crystal; symmetry; system; method; remark; threshold defect concentration (lowering the lattice thermal conductivity at 300 K by 10%) [cm⁻³]; threshold defect concentration (lowering the lattice thermal conductivity at 300 K by 50%) [cm⁻³]
3C-SiC; F-43m; As on Si's site, charge +1, no free-carrier scattering; PBEsol (partly with r2SCAN force constants) + T-matrix and Boltzmann transport; "the same calculation in r2SCAN missed its lab check on dopants that give free carriers; the defect's scattering is probably a little low; may not be converged in the phonon mesh"; 5.8e+18; 1.1e+20
C; Fd-3m; Co on C's site, charge +1, no free-carrier scattering; PBEsol (partly with r2SCAN force constants) + T-matrix and Boltzmann transport; "the same calculation in r2SCAN missed its lab check on dopants that give free carriers; from a small supercell, whose images affect the defect strongly"; 1.7e+18; 2.7e+19
zinc-blende GaP; F-43m; W on Ga's site, charge -1, no free-carrier scattering; r2SCAN + T-matrix and Boltzmann transport; "this method missed its lab check on dopants that give free carriers; the defect's scattering is probably a little low"; 3.2e+18; 5.1e+19